According to harmonic transition-state theory on optB88-vdW//rev-vdW-DF2, the reaction Hf(N(CH3)2)(Cp)* → Hf(Cp)* + N(CH3)2* on Hf/N-terminated HfN(100) (remark: the same calculation in rev-vdW-DF2 missed its lab check on barriers) has a decadic logarithm of the forward rate coefficient in s⁻¹ at 200 °C of -3.9, a decadic logarithm of the forward rate coefficient in s⁻¹ at 300 °C of -0.9, a decadic logarithm of the forward rate coefficient in s⁻¹ at 400 °C of 1.2 and a log10 of the reverse reaction rate per site in s⁻¹ at unit coverages and 300 °C of 7.1.

According to rev-vdW-DF2, the reaction Al(CH2CHCH2)(CH3)* → Al(CH3)* + CH2CHCH2* on Al-terminated Ni2Al3(10-11) (remark: this method puts whole depositions too far uphill) has a reaction energy relative to isolated adsorbed species, without coadsorbate interactions of -0.65 eV.

At the r2SCAN with HSE06 band edges level, Au_i in rhombohedral YOF (in the growth that favours it most, with chemical potentials relative to the elements of 0 eV for Au) (remark: a lower state may be missing; not checked against measurements) shows a formation energy at the VBM for charge state +2 of 1.11 eV, a formation energy at the VBM for charge state +1 of 2.12 eV, a formation energy at the VBM for charge state 0 of 6.70 eV and a formation energy with the Fermi level at midgap of 5.44 eV.

At the rev-vdW-DF2 level, an ordered monolayer of the phosphonic acid C6H7O3P (R-PO(OH)2 → RPO3H* + H*, R = phenyl, H* on a surface anion) on bare AlN(10-10) (4.32 molecules per nm², 2 per cell) (remark: this kind of calculation missed its lab check; such tilts were far too large; protons moved, so the layer isn't quite the equation's product; the molecules pull a cation off the surface, and may etch it) shows an average chain tilt angle with respect to the surface normal of 20 °.

At the optB88-vdW//rev-vdW-DF2 level, bond scission in CHOH* yielding COH* + H* on Si-terminated HfSi(210) (axes chosen so that b < c < a) (remark: not checked against measurements) shows a reaction energy relative to isolated adsorbed species, without coadsorbate interactions of 0.47 eV.

According to RPBE//rev-vdW-DF2, the reaction Mo((CH3)3CN)2(N(CH3)2)2* → Mo((CH3)3CN)(N(CH3)2)2* + (CH3)3CN* on Si-terminated Mo3Si(110) (remark: the barrier may be far too high, as the path may not begin at the reactant's lowest pose; the reactant is unbound in this method, so this means little) has an activation energy from the adsorbed reactant of 1.41 eV.

According to ωB97M-V/SMD//B3LYP-D4, the second intermediate in the aqueous cleavage of the Si-P bond of SiH2(OH)-PH2 (a cluster model of phosphorus-doped silicon) by HF with H3O⁺ (3 further explicit waters, etchant at 1 mol/L, its parts already together, associative path; at this point: adduct) has a WBI(Si–P_leaving) of 0.75, a partial charge on the central Si from IAO population analysis of 1.15 e, a charge of the departing P atom in the intrinsic atomic orbital basis of 0.37 e and a Si-F WBO (newly formed bond) of 0.47.

According to r2SCAN ΔSCF on r2SCAN+rVV10 geometries, a C atom (in C3H9Si; bonded to 3 H and Si, and to Ru of the surface; one of 2 alike) of the adsorbed product of the step SiMe3(NMe2) → SiMe3* + NMe2* on uncovered (0001) face of ruthenium (coverage 0.99 per nm²) (remark: not checked against measurements; the product may have lower forms) has a core-level C 1s binding-energy shift (relative to C bonded to 3 H and Si in gaseous SiMe3(NMe2), after adding the adsorbate-free surface's work function) of -0.85 eV, a C 1s BE shift (initial-state only, adsorbate-free surface WF added, vs. C bound to 3 H and Si in TMSDMA gas) of 1.98 eV and a C 1s final-state shift relative to C bonded to 3 H and Si in gas-phase DMATMS (vacuum-referenced by adding the adsorbate-free surface's work function) of -2.83 eV.

According to HISS, a tungsten vacancy near the interface of amorphous HfO2 on monolayer WSe2 (3.2 Å into the monolayer WSe2 from interface 2, at a site bonded to 6 Se) (remark: one site in one model; the carrier is trapped on other atoms nearby; not converged with the cell's size; a broken-symmetry spin state; the same calculation in HSE06 missed its lab check) has an E_t − E_V (-2/-3, ML WSe2) of 1.06 eV.

At the hybrid DFT (HSE06) level, the (Nb_Hf + Si_Hf) complex in monoclinic HfO2 (net spin 1 μB at charge 0 and 2 μB at charge -1, in a metastable form at charge -1) (remark: such barriers missed their lab check, and real ones can be far lower) shows a ΔE_b for electron capture, q = 0 (classical, from potential energy curves along the configuration coordinate) of 0.01 eV and a Marcus barrier height for electron trapping at the defect with charge 0 of 0.01 eV.

At the r2SCAN-D4//ωB97X-D3(BJ) level, the gas-phase ligand exchange Ti(CH3)2Cp2 + Zn(C2H5)2 → Ti(C2H5)(CH3)Cp2 + Zn(C2H5)(CH3) (remark: not checked against measurements) shows a Δ‡H at 298 K (singlet PES, referenced to separated reactants) of 77.5 kJ/mol.

According to r2SCAN+rVV10, a wurtzite Al0.67Sc0.33N(0001) film sandwiched between two Ni(111) electrodes under short-circuit boundary conditions (8 cation planes thick, ordered alloy with zigzag chains of the rarer cation, fcc Ni strained to fit the film, abrupt single-domain model, planes counted from the interface that the polarization points away from) (remark: not checked against measurements) has a N(E_F) in cation plane 7 of 0.0092 per eV per cation and a N(E_F) in cation plane 8 of 0.028 per eV per cation.